Simulation summary

According to transition-state theory on ωB97M-V//r2SCAN+rVV10, tetrakis(dimethylamido)hafnium adsorbed on a full inhibitor layer of butyl(dimethylamino)dimethylsilane (bound by SiMe2(nBu)(NMe2) + H* → SiC6H15* + C2H7N; 2.5 per nm²) on amorphous HfO2 surface bearing 6.7 OH groups per nm² (1.19 nm² slab cell, gas phase at 10 Pa) (remark: not checked against measurements; one patch of a glass that a learned potential made; with estimated vibrations) has a log10(equilibrium coverage) of the molecularly adsorbed species at 250 °C, as a fraction of sites and with reactions neglected of -7.9.
At the HSE06-D3(BJ)//r2SCAN+rVV10 level, the reaction Hf(MeCp)2Me2 → C14H19Hf* + H* (by C-H scission; Hf(MeCp)2Me2 = dimethylbis(methylcyclopentadienyl)hafnium) on amorphous MoO3 with 4.1 × 10¹⁴ OH/cm² (model of Mo native oxide) (surface cell area 1.46 nm²) (remark: r2SCAN+rVV10 missed its lab check on barriers; a higher saddle may lie on the way; an unconfirmed saddle; one patch of a glass that a learned potential made) shows a ΔE‡ (from the adsorbed state) of 1.44 eV and a transition-state level, with the zero of energy at the separated reactants of 0.50 eV.
At the r2SCAN+rVV10 level, the reaction [C2H3O2]* + Mo(CO)6 → [C2H3O2]Mo(CO)5* + CO at a full inhibitor layer of acetic acid (bound by AcOH → C2H3O2* + ½ H2; 5.6 per nm²), less one molecule per cell, on clean (100)-oriented TiN surface (surface cell area 1.78 nm²) shows a qB(reacting O, TS) from Bader charge analysis of -1.27 e, a qB(reacting Mo, TS) from Bader charge analysis of 1.41 e and a qB(reacting C, TS) from Bader charge analysis of 0.98 e.
According to r2SCAN+rVV10, bis(ethylcyclopentadienyl)ruthenium adsorbed on a full inhibitor layer of benzoic acid (bound by PhCOOH → C7H5O2* + ½ H2; 1.9 per nm²), less one molecule per cell, on clean Ru(0001) surface (surface cell area 1.57 nm²) (remark: the inhibitors move aside, over an unknown barrier) has a shortest adsorbate–surface C–Ru distance (C of the adsorbate, Ru of the surface) of 2.12 Å, a closest-contact distance r_min from adsorbate Ru to surface Ru of 2.56 Å, a Δz of the precursor's Ru from the undisturbed layer's top heavy atom, positive above it of 0.0 Å and a Q_Bader(adsorbate) of -0.25 e.
At the r2SCAN+rVV10 level, the reaction WOCl4 → WOCl3* + Cl* at a full inhibitor layer of aniline (bound by aniline → C6H6N* + ½ H2; 2.7 per nm²) on clean W(110) surface (surface cell area 1.48 nm²) (remark: not checked against measurements) shows an adsorbed-product state energy with respect to the isolated reactants of -2.26 eV.
At the r2SCAN+rVV10 level, the reaction MoCl5 → MoCl4* + Cl* at a full inhibitor layer of 3-hexyne (bound by hexyne + H* → C6H11*; 2.8 per nm²) on model of the native oxide film on cobalt, wurtzite CoO(0001) with bridging OH at a surface density of 5.7 nm⁻² (surface cell area 1.40 nm²) (remark: not checked against measurements; from a constrained structure, not a true saddle; its electronic state is in doubt) shows a transition-state level, with the zero of energy at the separated reactants of 0.25 eV and a TS energy on the inhibited surface relative to that on the uninhibited surface, each at its best site of 4.33 eV.
According to HSE06-D3(BJ)//r2SCAN+rVV10, the reaction Mo(NMe2)4 → Mo(NMe2)3* + NMe2* (Mo(NMe2)4 = tetrakis(dimethylamido)molybdenum) on W native oxide, modeled as a-WO3 with 4.1 OH/nm² (surface cell area 1.46 nm²) (remark: r2SCAN+rVV10 missed its lab check on barriers; from a constrained structure, not a true saddle; its electronic state is in doubt; one patch of a glass that a learned potential made) has a ΔE‡ (from the adsorbed state) of 0.14 eV and a transition-state level, with the zero of energy at the separated reactants of -1.16 eV.
At the rev-vdW-DF2//r2SCAN+rVV10 level, the reaction Ru(EtCp)2 → C14H17Ru* + H* (by C-H scission; Ru(EtCp)2 = bis(ethylcyclopentadienyl)ruthenium) on clean Ir(111) surface (surface cell area 1.02 nm²) (remark: r2SCAN+rVV10 missed its lab check on barriers; a higher saddle may lie on the way; crowded by its periodic images; the adsorbed molecule has a nearly broken bond) shows a ΔE‡ (from the adsorbed state) of 0.92 eV.
According to transition-state theory on rev-vdW-DF2//r2SCAN+rVV10, the reaction Ru(tmm)(CO)3 → Ru(tmm)(CO)2* + CO (Ru(tmm)(CO)3 = tricarbonyl(trimethylenemethane)ruthenium) at a full inhibitor layer of bis(dimethylamino)dimethylsilane (bound by SiMe2(NMe2)2 + H* → SiC4H12N* + C2H7N; 0.7 per nm²) on methyl-terminated amorphous SiO2 with residual OH (2.8 Si-CH3 and 1.4 OH per nm²), a model of SiOCH (1.45 nm² slab cell, gas phase at 10 Pa) (remark: not checked against measurements; a spectator ligand has slipped on or left its metal; from a constrained structure, not a true saddle; one patch of a glass that a learned potential made; the constraint may raise the top; the slab may have a lower form; the true top may be higher; with estimated vibrations) has a log10(net TOF / s⁻¹) at 150 °C, without competing reactions of -25.6, a log10(net TOF / s⁻¹) at 250 °C, without competing reactions of -20.8 and a log10(net TOF / s⁻¹) at 350 °C, without competing reactions of -17.6.
At the r2SCAN+rVV10 level, the reaction C2H5O* + H2O → EtOH + OH* at a full inhibitor layer of ethanol (bound by EtOH → C2H5O* + H*; 5.1 per nm²) on clean C54-TiSi2(001) (surface cell area 1.57 nm²) (remark: this method missed its lab check on layers' densities and losses; other bonds change too; the reference surface relaxed to a lower form; the slab has a lower form; the surface rearranged as it relaxed) shows an adsorbed-product state energy with respect to the isolated reactants of -0.62 eV, a ΔE_rxn (separated reactants → separated products) of 0.47 eV and a desorption energy of the gaseous by-product of 1.09 eV.
At the r2SCAN+rVV10 level, the reaction Si-H* + MoOCl4 → Si-Cl* + MoHOCl3 on H-terminated Si(110) (one H per top-layer Si atom) (surface cell area 1.25 nm²) (remark: this method missed its lab check on barriers; the path was followed in a higher electronic state) shows a transition-state level, with the zero of energy at the separated reactants of 0.77 eV.
According to optB88-vdW//r2SCAN+rVV10, the reaction Ru(EtCp)2 → C14H17Ru* + H* (by C-H scission; Ru(EtCp)2 = bis(ethylcyclopentadienyl)ruthenium) at a full inhibitor layer of thiophene (bound by thiophene → C4H3S* + ½ H2; 4.7 per nm²) on clean Cu(111) surface (surface cell area 1.48 nm²) (remark: not checked against measurements; a higher saddle may lie on the way; an unconfirmed saddle; the inhibitors move aside, over an unknown barrier) has a transition-state level, with the zero of energy at the separated reactants of 2.08 eV, a ΔE‡ (from the adsorbed state) of 3.00 eV and a TS energy on the inhibited surface relative to that on the uninhibited surface, each at its best site of 1.91 eV.
At the transition-state theory on ωB97M-V//r2SCAN+rVV10 level, the reaction N-H* + HfCp(NMe2)3 → N-Hf(C5H5)(NMe2)2* + HNMe2 (HfCp(NMe2)3 = (cyclopentadienyl)tris(dimethylamido)hafnium) at a full inhibitor layer of octylphosphonic acid (bound by OctPO3H2 + NH2* → PC8H18O3* + NH3; 4.3 per nm²), less one molecule per cell, on amorphous Si3N4 with surface densities of 4.3 NH2 and 4.3 NH per nm² (1.16 nm² slab cell, gas phase at 10 Pa) (remark: not checked against measurements; from a constrained structure, not a true saddle; its edge-sharing tetrahedra may be unusually reactive; one patch of a glass that a learned potential made; the reference layer relaxed to a lower form; the slab has a lower form; with estimated vibrations) shows a log k (base 10, k in s⁻¹) for the surface reaction from the adsorbed state at 250 °C of -47.0.
At the transition-state theory on rev-vdW-DF2//r2SCAN+rVV10 (no better than guessing on published processes) level, the initial uptake of bis(cyclopentadienyl)ruthenium with no inhibitor on bare Ru(0001) versus dried amorphous SiO2, with strained, exposed Si and 1.4 free OH per nm² (precursor at 10 Pa) (remark: this method missed its lab check on sticking probabilities; first steps on ideal surfaces, not a film's selectivity; one patch of a glass that a learned potential made; the limits are for a further step that takes 1 s or no time; the slab has a lower form; this approach missed its lab check on selectivity; uptake on Ru(0001) may be too high) shows a lower limit of log10 of the uptake rate on Ru(0001) over that on dried SiO2 (150 °C) of 9.9, a lower limit of log10 of the uptake rate on Ru(0001) over that on dried SiO2 (250 °C) of 8.8, a lower limit of log10 of the uptake rate on Ru(0001) over that on dried SiO2 (350 °C) of 8.1, a upper limit of log10 of the uptake rate on Ru(0001) over that on dried SiO2 (150 °C) of 19.5, a upper limit of log10 of the uptake rate on Ru(0001) over that on dried SiO2 (250 °C) of 17.7 and a upper limit of log10 of the uptake rate on Ru(0001) over that on dried SiO2 (350 °C) of 14.7.
According to RPBE//r2SCAN+rVV10, the reaction MoO2Cl2 → MoOCl2* + O* on bare Pnma-NiSi(010) (b < a, c) (surface cell area 1.13 nm²) (remark: r2SCAN+rVV10 missed its lab check on barriers; other bonds change too; the slab has a lower form) has a transition-state level, with the zero of energy at the separated reactants of -0.12 eV.
At the transition-state theory on rev-vdW-DF2//r2SCAN+rVV10 (no better than guessing on published processes) level, the initial uptake of trihydrido(trimethylamine)aluminium with no inhibitor on TiN(100) (bare) vs. a-Si3N4 (NH2: 4.3 nm⁻², NH: 4.3 nm⁻²) (precursor partial pressure 10 Pa) (remark: this method missed its lab check on sticking probabilities; first steps on ideal surfaces, not a film's selectivity; one patch of a glass that a learned potential made; the slab has a lower form; this approach missed its lab check on selectivity; uptake on TiN(100) may be too high) shows a log₁₀ of the uptake selectivity ratio, TiN(100) over Si3N4, at 150 °C of 0.0 and a log₁₀ of the uptake selectivity ratio, TiN(100) over Si3N4, at 250 °C of -0.1.